DFT results

## intermetallic Ni3Pd3Sn2 [#11]
r²SCAN results
minimum distance from Sn to its nearest neighbors: 2.561 Å
longest Sn bond length in the first coordination shell: 3.249 Å

## Sn3SeTe2 [#15]
r²SCAN results
minimum distance from Sn to its nearest neighbors: 3.007 Å
longest Sn bond length in the first coordination shell: 3.253 Å

## Sn2PtSe6 [C2/m]
r²SCAN+rVV10 results
minimum distance from Sn to its nearest neighbors: 2.694 Å
longest Sn bond length in the first coordination shell: 2.726 Å